Task: estimate the rMS-RPBEl result for ZrWCoSi2 (space group I-4m2, #119) (under biaxial strain of +1.5% in the (001) plane).
Answer: density of states within about 0.2 eV of the Fermi level 0.719 states/eV per atom, spin polarisation near the Fermi level -19.97 % and largest spin moment on one atom 1.252 μB

Task: estimate the rVV10 result for Ti2Re2S3Te5 (space group P3m1, #156).
Answer: density of states within about 0.4 eV of the Fermi level 0.736 states/eV per atom and spin polarisation near the Fermi level 6.64 %

Task: estimate the rev-vdW-DF2 result for Pt3TeS3Se2 (space group P3m1, #156) (ε_biax = -3% in the (0001) plane, all other strains zero).
Answer: calculated band gap 0.0 eV

Q: What does r2SCAN give for TaCr8 (space group I4/mmm, #139) (shear strain of +3.38% between the [100] and [001] directions)?
A: The mean distance to the nearest neighbour is 2.388 Å, the shortest distance from Ta to its first shell of neighbours is 2.551 Å and the longest distance from Ta to its first shell of neighbours is 2.931 Å.

Q: What does HSE06 give for BaVO2H (space group P4/mmm, #123) (same cell size and shape as SrVO2H)?
A: The largest spin moment on one atom is 1.770 μB.

Q: What does MACE-MPA-0 (machine-learned potential) give for wurtzite-stannite Cu2HgGeS4 (space group Pmn21, #31) (under biaxial strain of +0.75% in the (010) plane)?
A: The energy relative to the unstrained cell is 0.732 meV/atom and the mean in-plane stress, positive in tension is 0.758 GPa.

Task: estimate the PBEsol result for Ca6Tl2O (space group Fm-3m, #225) (remark: without LO-TO splitting).
Answer: top optical phonon 293 cm-1

Task: estimate the r²SCAN+D3(BJ) result for GaAl4N2As3 (space group I-4m2, #119) (remark: doubtful).
Answer: hole mass (harmonic mean over directions) 0.436 m_e

Task: estimate the PBEsol+DMFT result for PbRhO3 (space group P63/mmc, #194).
Answer: largest lasting moment of a d shell in the paramagnet 0.208 μB, largest instantaneous moment of a d shell 1.360 μB and mass enhancement of the quasiparticles 1.173

Task: estimate the r2SCAN result for ZrTa2Si2 (space group P4/mbm, #127).
Answer: volume 17 Å³/atom

Q: What does MACE-MPA-0 (machine-learned potential) give for Nb2S5 (space group Pmma, #51) (remark: without LO-TO splitting)?
A: The top optical phonon is 365 cm-1.

Task: estimate the LDA result for ordered NiGe0.5Si0.5 (space group P4/nmm, #129) (under biaxial strain of -3% in the (001) plane) (remark: doubtful).
Answer: density of states within about 0.2 eV of the Fermi level 0.292 states/eV per atom

Q: What does r2SCAN give for TiPd2Ag4 (space group C2/m, #12) (at 10 GPa)?
A: The longest distance from Ti to its first shell of neighbours is 2.875 Å and the change in volume is -6.375 %.

Q: What does r²SCAN+rVV10 give for LaRhH6 (space group R-3m, #166)?
A: The calculated smallest direct gap is 2.649 eV.

Task: estimate the r2SCAN result for Ga4Al4P5As3 (space group Pmm2, #25) (at 4 GPa).
Answer: onset of strong absorption (10 per μm) 3.185 eV, reflectance at 589 nm 28.63 %, refractive index at 589 nm 3.301, extinction coefficient at 589 nm 0.040, refractive index at 193 nm 1.741 and extinction coefficient at 193 nm 2.949

Q: What does r2SCAN give for β-silver bismuth selenide (at 1.5 GPa)?
A: The onset of strong absorption (10 per μm) is 1.616 eV, the reflectance at 589 nm is 59.33 %, the refractive index at 589 nm is 6.904, the extinction coefficient at 589 nm is 2.329, the refractive index at 193 nm is 1.018 and the extinction coefficient at 193 nm is 1.487.